Simulation summary

Crystal & System & Method & Remark & Energy to desorb the etch product [eV] \\
\hline
6-fold site of α-AlF3(01-12) & reaction Al(PMe3)* + 3 F* → Al vacancy + AlF3(PMe3)(g) at a top Al atom (originally bonded to 6 F), surface unit cell of 1.92 nm² & HSE06-D3(BJ)//r2SCAN+rVV10 & not checked against measurements; a state may be metastable & 5.44 \\